Relaxed structures from a DFT study of Ni(CO)4 adsorbed on Ni/Si-terminated NiSi(111) precovered with 5.2 Cl per nm²

They can include metastable forms and reference structures, such as a clean host or a free molecule. Learned potentials proposed many of the starting structures, and made any amorphous part.

A slab (C4Cl6Ni43O4Si48), relaxed in rev-vdW-DF2 with the first 51 atoms held:
105
Lattice="12.2077 0 0 -3.6401 9.4845 0 0 0 30" pbc="T T F"
Si 10.925 0.632 6
Si 5.643 3.794 6
Si 0.36 6.955 6
Ni 10.224 2.833 6.214
Ni 4.942 5.995 6.214
Ni -0.341 9.156 6.214
Si 5.426 0.475 6.349
Si 0.144 3.637 6.349
Si 7.069 6.798 6.349
Si 1.746 1.488 6.425
Si 8.671 4.65 6.425
Si 3.389 7.811 6.425
Ni 3.874 2.291 6.56
Ni -1.409 5.453 6.56
Ni 5.516 8.614 6.56
Si 8.455 1.331 6.774
Si 3.172 4.492 6.774
Si -2.11 7.654 6.774
Ni 6.365 2.25 7.511
Ni 1.083 5.412 7.511
Ni 8.008 8.573 7.511
Ni -0.119 1.743 7.78
Ni 6.806 4.905 7.78
Ni 1.523 8.066 7.78
Si 9.998 2.662 8.517
Si 4.716 5.824 8.517
Si -0.567 8.985 8.517
Ni 2.372 1.702 8.731
Ni 9.297 4.863 8.731
Ni 4.015 8.025 8.731
Si 6.102 0.357 8.942
Si 4.499 2.505 8.866
Si 0.82 3.518 8.942
Si -0.783 5.667 8.866
Si 7.745 6.68 8.942
Si 6.142 8.828 8.866
Ni 8.229 1.16 9.077
Ni 2.947 4.321 9.077
Ni -2.336 7.483 9.077
Si 0.603 0.2 9.291
Si 7.528 3.361 9.291
Si 2.246 6.522 9.291
Ni 10.721 1.119 10.028
Ni 5.438 4.28 10.028
Ni 0.156 7.441 10.028
Ni 4.236 0.612 10.296
Ni -1.046 3.773 10.296
Ni 5.879 6.934 10.296
Si 2.147 1.531 11.033
Si 9.072 4.692 11.033
Si 3.789 7.854 11.033
Ni 1.456 3.751 11.159
Ni 6.677 0.584 11.302
Ni 8.362 6.899 11.255
Si 8.848 1.401 11.389
Si 3.597 4.529 11.436
Si -0.114 5.553 11.437
Si -1.702 7.69 11.415
Si 6.816 8.727 11.354
Si 5.181 2.396 11.534
Ni 2.045 6.307 11.528
Ni 0.392 0.044 11.607
Ni 7.318 3.17 11.616
Si -0.261 2.25 11.741
Si 6.565 5.396 11.818
Si 1.275 8.508 11.764
Ni 9.777 3.149 12.671
Ni 4.448 6.321 12.746
Ni 4.938 8.957 12.659
Ni -0.88 9.453 12.711
Ni 3.32 2.631 12.893
Ni -1.968 5.763 12.869
Si 1.306 3.526 13.486
Ni 7.365 8.747 13.537
Si 6.402 0.255 13.644
Ni 0.514 5.768 13.606
Si 8.222 6.635 13.581
Si 2.544 6.739 13.832
Si 9.599 1.119 13.918
Ni -0.476 1.863 13.897
Si 7.992 3.729 13.899
Ni 5.798 2.59 14.005
Ni 6.357 5.242 14.041
Ni 1.004 8.288 13.961
Si -2.775 9.341 13.993
Si 4.208 4.371 14.074
Si 4.041 1.02 14.327
Si -0.948 4.143 14.26
Si -1.114 7.389 14.257
Si 5.701 7.493 14.463
C 8.036 0.128 14.586
O 4.721 8.532 15.417
Ni 7.664 1.855 15.563
Cl 0.597 1.033 15.836
C 5.926 2.751 15.892
C 8.272 3.639 15.912
Cl 3.228 4.736 15.946
Cl 6.222 6.269 16.21
Cl -0.873 4.071 16.342
Cl -1.626 7.312 16.31
Cl 3.775 0.701 16.372
O 8.436 4.316 16.849
O 5.496 3.121 16.91
C 7.985 1.157 17.199
O 8.208 0.736 18.235

A slab (C4Cl6Ni43O4Si48), relaxed in rev-vdW-DF2 with the first 51 atoms held:
105
Lattice="12.2077 0 0 -3.6401 9.4845 0 0 0 30" pbc="T T F"
Si 10.925 0.632 6
Si 5.643 3.794 6
Si 0.36 6.955 6
Ni 10.224 2.833 6.214
Ni 4.942 5.995 6.214
Ni -0.341 9.156 6.214
Si 5.426 0.475 6.349
Si 0.144 3.637 6.349
Si 7.069 6.798 6.349
Si 1.746 1.488 6.425
Si 8.671 4.65 6.425
Si 3.389 7.811 6.425
Ni 3.874 2.291 6.56
Ni -1.409 5.453 6.56
Ni 5.516 8.614 6.56
Si 8.455 1.331 6.774
Si 3.172 4.492 6.774
Si -2.11 7.654 6.774
Ni 6.365 2.25 7.511
Ni 1.083 5.412 7.511
Ni 8.008 8.573 7.511
Ni -0.119 1.743 7.78
Ni 6.806 4.905 7.78
Ni 1.523 8.066 7.78
Si 9.998 2.662 8.517
Si 4.716 5.824 8.517
Si -0.567 8.985 8.517
Ni 2.372 1.702 8.731
Ni 9.297 4.863 8.731
Ni 4.015 8.025 8.731
Si 6.102 0.357 8.942
Si 4.499 2.505 8.866
Si 0.82 3.518 8.942
Si -0.783 5.667 8.866
Si 7.745 6.68 8.942
Si 6.142 8.828 8.866
Ni 8.229 1.16 9.077
Ni 2.947 4.321 9.077
Ni -2.336 7.483 9.077
Si 0.603 0.2 9.291
Si 7.528 3.361 9.291
Si 2.246 6.522 9.291
Ni 10.721 1.119 10.028
Ni 5.438 4.28 10.028
Ni 0.156 7.441 10.028
Ni 4.236 0.612 10.296
Ni -1.046 3.773 10.296
Ni 5.879 6.934 10.296
Si 2.147 1.531 11.033
Si 9.072 4.692 11.033
Si 3.789 7.854 11.033
Ni 1.452 3.751 11.177
Ni 8.369 6.905 11.25
Ni 6.674 0.586 11.316
Si 8.856 1.395 11.395
Si 5.148 2.404 11.434
Si 3.594 4.551 11.44
Si -0.114 5.555 11.443
Si -1.7 7.705 11.411
Si 6.836 8.723 11.362
Ni 2.044 6.309 11.531
Ni 0.396 0.053 11.599
Ni 7.322 3.163 11.556
Si -0.288 2.254 11.756
Si 6.591 5.39 11.835
Si 1.297 8.51 11.772
Ni 4.96 8.944 12.648
Ni 9.714 3.134 12.723
Ni -0.885 9.448 12.745
Ni 3.265 2.653 12.827
Ni -1.969 5.799 12.845
Ni 4.466 6.295 12.766
Si 1.268 3.548 13.516
Ni 5.769 2.54 13.637
Ni 0.504 5.754 13.632
Si 8.216 6.594 13.589
Ni 7.381 8.745 13.556
Si 6.407 0.283 13.689
Si 2.543 6.718 13.838
Ni -0.499 1.906 13.917
Si 9.593 1.109 13.973
Si 7.837 3.403 13.97
Ni 1.027 8.295 13.961
Si -2.781 9.428 13.989
Si 4.267 4.292 14.094
Ni 6.419 5.129 14.059
Si -1.085 7.426 14.216
Si 4.09 1.08 14.286
Si -1.062 4.186 14.258
Si 5.711 7.461 14.436
C 8.034 0.13 14.632
O 4.711 8.481 15.398
Cl 0.682 1.178 15.814
Ni 8.033 1.718 16.032
Cl 3.417 4.537 16.029
Cl 6.249 6.26 16.183
Cl -1.3 4.186 16.336
Cl -1.526 7.514 16.288
Cl 3.874 1.165 16.355
C 7.843 3.325 16.828
C 9.614 1.186 16.889
C 6.899 0.696 17.085
O 7.746 4.181 17.585
O 10.376 0.856 17.674
O 6.449 0.008 17.876

A slab (C4Cl6Ni43O4Si48), relaxed in rev-vdW-DF2 with the first 51 atoms held:
105
Lattice="12.2077 0 0 -3.6401 9.4845 0 0 0 30" pbc="T T F"
Si 10.925 0.632 6
Si 5.643 3.794 6
Si 0.36 6.955 6
Ni 10.224 2.833 6.214
Ni 4.942 5.995 6.214
Ni -0.341 9.156 6.214
Si 5.426 0.475 6.349
Si 0.144 3.637 6.349
Si 7.069 6.798 6.349
Si 1.746 1.488 6.425
Si 8.671 4.65 6.425
Si 3.389 7.811 6.425
Ni 3.874 2.291 6.56
Ni -1.409 5.453 6.56
Ni 5.516 8.614 6.56
Si 8.455 1.331 6.774
Si 3.172 4.492 6.774
Si -2.11 7.654 6.774
Ni 6.365 2.25 7.511
Ni 1.083 5.412 7.511
Ni 8.008 8.573 7.511
Ni -0.119 1.743 7.78
Ni 6.806 4.905 7.78
Ni 1.523 8.066 7.78
Si 9.998 2.662 8.517
Si 4.716 5.824 8.517
Si -0.567 8.985 8.517
Ni 2.372 1.702 8.731
Ni 9.297 4.863 8.731
Ni 4.015 8.025 8.731
Si 6.102 0.357 8.942
Si 4.499 2.505 8.866
Si 0.82 3.518 8.942
Si -0.783 5.667 8.866
Si 7.745 6.68 8.942
Si 6.142 8.828 8.866
Ni 8.229 1.16 9.077
Ni 2.947 4.321 9.077
Ni -2.336 7.483 9.077
Si 0.603 0.2 9.291
Si 7.528 3.361 9.291
Si 2.246 6.522 9.291
Ni 10.721 1.119 10.028
Ni 5.438 4.28 10.028
Ni 0.156 7.441 10.028
Ni 4.236 0.612 10.296
Ni -1.046 3.773 10.296
Ni 5.879 6.934 10.296
Si 2.147 1.531 11.033
Si 9.072 4.692 11.033
Si 3.789 7.854 11.033
Ni 1.451 3.768 11.202
Ni 8.376 6.908 11.274
Si 6.843 8.724 11.32
Ni 6.66 0.578 11.362
Si 8.841 1.385 11.39
Si 3.601 4.55 11.441
Si -0.109 5.558 11.397
Si -1.692 7.721 11.389
Si 5.161 2.398 11.474
Ni 2.053 6.31 11.518
Ni 0.407 0.053 11.619
Ni 7.32 3.149 11.565
Si -0.266 2.255 11.763
Si 6.588 5.375 11.829
Si 1.257 8.509 11.818
Ni 4.969 8.898 12.62
Ni 9.748 3.113 12.71
Ni -0.841 9.473 12.698
Ni 3.298 2.655 12.844
Ni -1.945 5.762 12.814
Ni 4.483 6.304 12.754
Ni 7.408 8.66 13.475
Si 1.29 3.486 13.557
Ni 0.533 5.694 13.553
Si 8.234 6.522 13.598
Si 6.456 0.281 13.748
Ni 5.814 2.523 13.742
Si 9.675 1.041 13.842
Si 2.561 6.716 13.799
Ni -0.441 1.854 13.932
Si 7.876 3.474 13.91
Si -2.765 9.272 14.042
Si 4.272 4.319 14.081
Ni 6.411 5.139 14.064
Si -1.113 7.47 14.06
Ni 1.043 8.315 14.073
Si 4.058 1.098 14.308
Si -1.049 4.154 14.252
Si 5.755 7.462 14.446
C 8.153 0.184 14.634
O 4.84 8.549 15.42
Cl 0.5 0.941 15.907
Ni 7.329 1.607 15.929
Cl 3.335 4.734 15.971
Cl -0.275 7.573 16.088
Cl 6.317 6.277 16.208
Cl 3.658 1.384 16.34
Cl -1.516 4.291 16.29
C 6.422 2.939 16.767
C 6.476 0.199 16.851
C 8.903 1.622 16.901
O 9.749 1.44 17.647
O 5.957 3.627 17.555
O 2.521 8.905 17.623

A slab (C4Cl6Ni43O4Si48), relaxed in rev-vdW-DF2 with the first 51 atoms held:
105
Lattice="12.2077 0 0 -3.6401 9.4845 0 0 0 30" pbc="T T F"
Si 10.925 0.632 6
Si 5.643 3.794 6
Si 0.36 6.955 6
Ni 10.224 2.833 6.214
Ni 4.942 5.995 6.214
Ni -0.341 9.156 6.214
Si 5.426 0.475 6.349
Si 0.144 3.637 6.349
Si 7.069 6.798 6.349
Si 1.746 1.488 6.425
Si 8.671 4.65 6.425
Si 3.389 7.811 6.425
Ni 3.874 2.291 6.56
Ni -1.409 5.453 6.56
Ni 5.516 8.614 6.56
Si 8.455 1.331 6.774
Si 3.172 4.492 6.774
Si -2.11 7.654 6.774
Ni 6.365 2.25 7.511
Ni 1.083 5.412 7.511
Ni 8.008 8.573 7.511
Ni -0.119 1.743 7.78
Ni 6.806 4.905 7.78
Ni 1.523 8.066 7.78
Si 9.998 2.662 8.517
Si 4.716 5.824 8.517
Si -0.567 8.985 8.517
Ni 2.372 1.702 8.731
Ni 9.297 4.863 8.731
Ni 4.015 8.025 8.731
Si 6.102 0.357 8.942
Si 4.499 2.505 8.866
Si 0.82 3.518 8.942
Si -0.783 5.667 8.866
Si 7.745 6.68 8.942
Si 6.142 8.828 8.866
Ni 8.229 1.16 9.077
Ni 2.947 4.321 9.077
Ni -2.336 7.483 9.077
Si 0.603 0.2 9.291
Si 7.528 3.361 9.291
Si 2.246 6.522 9.291
Ni 10.721 1.119 10.028
Ni 5.438 4.28 10.028
Ni 0.156 7.441 10.028
Ni 4.236 0.612 10.296
Ni -1.046 3.773 10.296
Ni 5.879 6.934 10.296
Si 2.147 1.531 11.033
Si 9.072 4.692 11.033
Si 3.789 7.854 11.033
Ni 6.722 0.58 11.183
Ni 1.446 3.771 11.245
Ni 8.336 6.906 11.287
Si 8.855 1.392 11.39
Si 3.589 4.54 11.417
Si -0.126 5.568 11.386
Si -1.722 7.716 11.415
Si 6.79 8.725 11.384
Si 5.156 2.392 11.47
Ni 7.292 3.152 11.526
Ni 0.383 0.036 11.573
Ni 2.032 6.384 11.621
Si -0.298 2.244 11.756
Si 1.328 8.576 11.762
Si 6.579 5.368 11.872
Ni 9.725 3.114 12.707
Ni 4.467 6.305 12.653
Ni 3.291 2.599 12.85
Ni -1.972 5.79 12.824
Ni 4.902 9.008 12.797
Ni -0.863 9.421 12.793
Si 6.568 0.422 13.538
Si 1.267 3.437 13.585
Ni 0.452 5.617 13.567
Si 8.237 6.627 13.632
Ni 7.419 8.804 13.558
Ni 5.746 2.599 13.72
Si 7.807 3.482 13.77
Ni -0.504 1.886 13.909
Ni 1.244 8.171 13.905
Si 0.896 0.066 14.02
Si 2.549 6.129 14.033
Si 9.566 1.116 14.059
Si 4.169 4.347 14.079
Si -0.959 7.41 14.132
Ni 6.413 5.213 14.227
Si 5.758 7.443 14.185
Si 4.209 0.963 14.285
Si -1.121 4.141 14.269
Cl 2.417 7.387 15.871
Cl 0.564 1.084 15.957
C 5.499 7.728 16.031
Cl 8.971 1.246 16.089
Ni 5.394 3.898 16.053
C 6.852 5.183 16.095
Cl -1.463 7.46 16.18
Cl 3.896 0.869 16.349
Cl -1.496 4.16 16.308
C 3.814 4.23 16.824
O 7.585 5.597 16.903
C 6.212 2.772 17.199
O 5.498 7.748 17.177
O 2.832 4.359 17.407
O 6.63 2.128 18.049

A slab (C4Cl6Ni43O4Si48), relaxed in rev-vdW-DF2 with the first 51 atoms held:
105
Lattice="12.2077 0 0 -3.6401 9.4845 0 0 0 30" pbc="T T F"
Si 10.925 0.632 6
Si 5.643 3.794 6
Si 0.36 6.955 6
Ni 10.224 2.833 6.214
Ni 4.942 5.995 6.214
Ni -0.341 9.156 6.214
Si 5.426 0.475 6.349
Si 0.144 3.637 6.349
Si 7.069 6.798 6.349
Si 1.746 1.488 6.425
Si 8.671 4.65 6.425
Si 3.389 7.811 6.425
Ni 3.874 2.291 6.56
Ni -1.409 5.453 6.56
Ni 5.516 8.614 6.56
Si 8.455 1.331 6.774
Si 3.172 4.492 6.774
Si -2.11 7.654 6.774
Ni 6.365 2.25 7.511
Ni 1.083 5.412 7.511
Ni 8.008 8.573 7.511
Ni -0.119 1.743 7.78
Ni 6.806 4.905 7.78
Ni 1.523 8.066 7.78
Si 9.998 2.662 8.517
Si 4.716 5.824 8.517
Si -0.567 8.985 8.517
Ni 2.372 1.702 8.731
Ni 9.297 4.863 8.731
Ni 4.015 8.025 8.731
Si 6.102 0.357 8.942
Si 4.499 2.505 8.866
Si 0.82 3.518 8.942
Si -0.783 5.667 8.866
Si 7.745 6.68 8.942
Si 6.142 8.828 8.866
Ni 8.229 1.16 9.077
Ni 2.947 4.321 9.077
Ni -2.336 7.483 9.077
Si 0.603 0.2 9.291
Si 7.528 3.361 9.291
Si 2.246 6.522 9.291
Ni 10.721 1.119 10.028
Ni 5.438 4.28 10.028
Ni 0.156 7.441 10.028
Ni 4.236 0.612 10.296
Ni -1.046 3.773 10.296
Ni 5.879 6.934 10.296
Si 2.147 1.531 11.033
Si 9.072 4.692 11.033
Si 3.789 7.854 11.033
Ni 6.726 0.578 11.192
Ni 1.45 3.758 11.226
Ni 8.344 6.91 11.297
Si 8.855 1.365 11.42
Si 3.59 4.536 11.429
Si -0.105 5.56 11.402
Si -1.71 7.7 11.423
Si 6.8 8.722 11.387
Si 5.172 2.385 11.466
Ni 7.314 3.155 11.547
Ni 0.399 0.049 11.615
Ni 2.039 6.379 11.628
Si -0.302 2.241 11.759
Si 6.585 5.37 11.777
Si 1.329 8.571 11.774
Ni 4.451 6.319 12.65
Ni 9.733 3.078 12.735
Ni -0.811 9.473 12.66
Ni 3.289 2.593 12.836
Ni -1.984 5.735 12.799
Ni 4.929 8.952 12.838
Si 6.584 0.388 13.546
Ni 7.419 8.736 13.543
Si 1.29 3.474 13.582
Ni 0.436 5.642 13.605
Ni 5.765 2.565 13.689
Si 8.184 6.505 13.652
Ni -0.412 1.803 13.911
Si 7.833 3.461 13.861
Ni 1.167 8.174 13.933
Si 4.199 4.332 14.029
Ni 6.338 5.088 13.963
Si -1.033 7.468 13.984
Si 9.621 1.07 14.076
Si 2.558 6.113 14.06
Si -2.695 9.25 14.079
Si 4.216 0.965 14.261
Si -1.083 4.087 14.262
Si 5.81 7.332 14.257
Cl 2.354 7.407 15.836
Cl 0.65 0.974 15.902
Cl 9.039 1.239 16.097
Cl 3.973 0.992 16.335
Cl -1.408 4.289 16.305
Cl 5.618 7.266 16.334
O 3.474 4.354 17.382
O 8.158 5.467 17.835
C 4.448 4.105 17.937
C 7.315 4.785 18.206
O 6.708 0.881 18.579
C 6.42 1.988 18.657
Ni 5.976 3.739 18.831
C 5.731 4.101 20.588
O 5.571 4.332 21.7

A slab (C4Cl6Ni43O4Si48), relaxed in rev-vdW-DF2 with the first 51 atoms held:
105
Lattice="12.2077 0 0 -3.6401 9.4845 0 0 0 30" pbc="T T F"
Si 10.925 0.632 6
Si 5.643 3.794 6
Si 0.36 6.955 6
Ni 10.224 2.833 6.214
Ni 4.942 5.995 6.214
Ni -0.341 9.156 6.214
Si 5.426 0.475 6.349
Si 0.144 3.636 6.349
Si 7.069 6.798 6.349
Si 1.746 1.488 6.425
Si 8.671 4.65 6.425
Si 3.389 7.811 6.425
Ni 3.874 2.291 6.56
Ni -1.409 5.453 6.56
Ni 5.516 8.614 6.56
Si 8.455 1.331 6.774
Si 3.172 4.492 6.774
Si -2.11 7.654 6.774
Ni 6.365 2.25 7.511
Ni 1.083 5.412 7.511
Ni 8.008 8.573 7.511
Ni -0.119 1.743 7.78
Ni 6.806 4.904 7.78
Ni 1.523 8.066 7.78
Si 9.998 2.662 8.517
Si 4.716 5.824 8.517
Si -0.567 8.985 8.517
Ni 2.372 1.702 8.731
Ni 9.297 4.863 8.731
Ni 4.015 8.025 8.731
Si 6.102 0.357 8.942
Si 4.499 2.505 8.866
Si 0.82 3.518 8.942
Si -0.783 5.666 8.866
Si 7.745 6.68 8.942
Si 6.142 8.828 8.866
Ni 8.229 1.16 9.077
Ni 2.947 4.321 9.077
Ni -2.336 7.483 9.077
Si 0.603 0.2 9.291
Si 7.528 3.361 9.291
Si 2.246 6.522 9.291
Ni 10.721 1.118 10.028
Ni 5.438 4.28 10.028
Ni 0.156 7.442 10.028
Ni 4.236 0.612 10.296
Ni -1.046 3.773 10.296
Ni 5.879 6.934 10.296
Si 2.147 1.531 11.033
Si 9.072 4.692 11.033
Si 3.789 7.854 11.033
Ni 6.707 0.576 11.246
Ni 1.428 3.737 11.239
Ni 8.35 6.897 11.243
Si 8.863 1.356 11.428
Si 5.167 2.394 11.445
Si 3.582 4.521 11.427
Si -0.113 5.555 11.446
Si -1.702 7.676 11.427
Si 6.81 8.716 11.444
Ni 7.329 3.149 11.534
Ni 2.048 6.314 11.536
Ni -3.235 9.473 11.534
Si -0.302 2.211 11.761
Si 6.619 5.371 11.765
Si 1.338 8.534 11.765
Ni 9.729 3.112 12.713
Ni 4.442 6.276 12.716
Ni -0.841 9.434 12.706
Ni 3.294 2.641 12.833
Ni -1.988 5.798 12.839
Ni 4.936 8.96 12.839
Si 6.538 0.266 13.636
Ni 5.799 2.526 13.634
Si 1.261 3.434 13.625
Ni 0.52 5.696 13.632
Si 8.182 6.586 13.629
Ni 7.447 8.849 13.627
Si 0.909 0.331 13.848
Si 7.83 3.494 13.841
Ni -0.557 1.961 13.936
Ni 6.359 5.121 13.94
Si 2.55 6.664 13.852
Ni 1.074 8.285 13.94
Si 9.555 1.099 14.116
Si 4.263 4.259 14.13
Si -1.021 7.42 14.132
Si 4.173 1.047 14.27
Si -1.092 4.208 14.276
Si 5.827 7.37 14.279
Cl 8.889 1.312 16.108
Cl 3.566 4.476 16.114
Cl -1.732 7.621 16.11
Cl 3.741 1.055 16.302
Cl -1.417 4.191 16.326
Cl 5.471 7.368 16.322
O 7.286 4.41 17.236
C 6.895 3.606 17.957
O 2.855 9.104 18.083
C 6.417 0.694 18.475
Ni 6.264 2.379 19.125
C 4.51 2.726 19.414
O 3.397 2.947 19.577
C 7.199 2.495 20.673
O 7.796 2.565 21.649
